Calculated properties

Crystal; Space group; System; experiment; Functional; Theoretical E_g (direct) [eV]
ZnCdTe2; #115; +1.2% biaxial strain parallel to (001); -; DFT-PBEsol; 0.991
GaS; -; two-dimensional structure; -; DFT-HSE06; 3.446
Mg2SnSiO6; #146; -; -; r2SCAN+D3(BJ); 4.548
InGaAl2O6; #146; -0.8% biaxial strain parallel to (0001); -; HSE06@PBE; 4.599
In3AlO6; #146; +0.8% biaxial strain parallel to (0001); -; HSE06@PBE; 3.070
SnSe2; -; two-dimensional structure; -; DFT-PBE; 1.097
NaAuBr2; #166; external pressure of 0.5 GPa; -; DFT-PBEsol; 0.845
Sc2InN3; #164; -; -; DFT-HSE06; 3.352
AuCuBr2; #156; -; -; PBEsol0; 1.385
Li2ClI; #166; -3.6% biaxial strain parallel to (10-10); -; GW (G0W0 from PBE); 5.044
Sr3HfTiO7; I4mm; +1.2% biaxial strain in the (001) plane; -; PBE0; 4.369
MgSiO3 ilmenite; -; +1.5% biaxial strain parallel to (0001); unstrained MgSiO3 (enstatite, Pbca): band gap = 8.8 eV (300 K, normal-incidence specular reflectance); HSE06@PBE; 7.735
GaAlSb2; R3m; -; -; HSE06@PBE; 0.635
AlGaB2N4; #38; +1% [001] uniaxial strain; -; PW91; 3.331
MgCl2; #136; -1% biaxial strain parallel to (001); unstrained MgCl2 (R-3m): band gap = 9.2 eV; PBEsol+D3; 4.743
Cs2InYBr6; #225; lattice parameters set to Cs2NaYBr6 values; -; HSE03; 2.535
PbBr2; #64; +1% biaxial (001) strain at constant perpendicular cell length; unstrained PbBr2 (Pnma): band gap = 4.23 eV (from exciton spectrum); GW (G0W0 from PBE); 3.821
BAlN2; #156; -; -; HSE06@PBE; 6.272
zinc-blende AlP; F-43m; on the lattice of GaP; unstrained AlP (F-43m): smallest direct gap = 3.62 eV; HSE06@PBE; 3.981
zinc-blende CuCl; F-43m; -; band gap = 3.4 eV (direct); DFT-HSE06; 2.399
B1 NaCl; -; external pressure of 3 GPa; NaCl (Fm-3m) at ambient pressure: band gap = 9.0 eV (approximate, optical absorption); GW (G0W0 from PBE); 8.475
pyrochlore Ir2Pb2O7; -; -1% biaxial strain parallel to (111); -; DFT-PBEsol; 0.512
In2GaAlP4; #25; -; -; DFT-HSE06; 2.247
WMoTe4; #8; external pressure of 1 GPa; -; HSE06@PBE; 1.373